DFT-PBEsol run on FeRhPtAl [Pmmm], +3% uniaxial strain along [010], other dimensions held (remark: doubtful) finished: energy relative to the unstrained cell = 10.64 meV/atom